Calculated properties

* tetragonal Na2SiTe4Zn (space group I-42m), temperature: 900, bands: hse06, doping: 19: Boltzmann transport at a constant relaxation time (r²SCAN's bands fitted to HSE06's, with spin-orbit coupling) S (p = 10¹⁹ cm⁻³, T = 900 K, constant τ) 506 μV/K, transport effective mass at a hole density of 10¹⁹ cm⁻³ and 900 K 0.85 m_0, N_v*K* for 10¹⁹ holes/cm³ at T = 900 K 2.9, maximum p-type power factor at 900 K (τ = 10 fs) 51.8 μW/(cm K²), maximum p-type power factor along the best axis at 900 K (τ = 10 fs) 53.7 μW/(cm K²), best-to-worst-axis S²σ ratio at 900 K, at the hole concentration that maximizes the best-axis S²σ 1.1
* rhombohedral Ba4O6Pd (space group R-3c), temperature: 900, bands: hse06, doping: 19: Boltzmann transport at a constant relaxation time (r²SCAN's bands fitted to HSE06's, with spin-orbit coupling) S (p = 10¹⁹ cm⁻³, T = 900 K, constant τ) 505 μV/K, transport effective mass at a hole density of 10¹⁹ cm⁻³ and 900 K 2.30 m_0, N_v*K* for 10¹⁹ holes/cm³ at T = 900 K 0.6, maximum p-type power factor at 900 K (τ = 10 fs) 19.0 μW/(cm K²), maximum p-type power factor along the best axis at 900 K (τ = 10 fs) 35.6 μW/(cm K²), best-to-worst-axis S²σ ratio at 900 K, at the hole concentration that maximizes the best-axis S²σ 3.3
* Zn2SiO4-III (space group Pnma), temperature: 900, bands: hse06, doping: 19: Boltzmann transport at a constant relaxation time (r²SCAN's bands fitted to HSE06's, with spin-orbit coupling) S (p = 10¹⁹ cm⁻³, T = 900 K, constant τ) 615 μV/K, transport effective mass at a hole density of 10¹⁹ cm⁻³ and 900 K 4.37 m_0, N_v*K* for 10¹⁹ holes/cm³ at T = 900 K 0.9, maximum p-type power factor at 900 K (τ = 10 fs) 29.8 μW/(cm K²), maximum p-type power factor along the best axis at 900 K (τ = 10 fs) 40.0 μW/(cm K²), best-to-worst-axis S²σ ratio at 900 K, at the hole concentration that maximizes the best-axis S²σ 1.7
* monoclinic Ga2InTe3 (space group C2/m), temperature: 900, bands: hse06, doping: 19: Boltzmann transport at a constant relaxation time (r²SCAN's bands fitted to HSE06's, with spin-orbit coupling) S (p = 10¹⁹ cm⁻³, T = 900 K, constant τ) 442 μV/K, transport effective mass at a hole density of 10¹⁹ cm⁻³ and 900 K 0.82 m_0, N_v*K* for 10¹⁹ holes/cm³ at T = 900 K 1.4, maximum p-type power factor at 900 K (τ = 10 fs) 24.1 μW/(cm K²), maximum p-type power factor along the best axis at 900 K (τ = 10 fs) 35.1 μW/(cm K²), best-to-worst-axis S²σ ratio at 900 K, at the hole concentration that maximizes the best-axis S²σ 3.6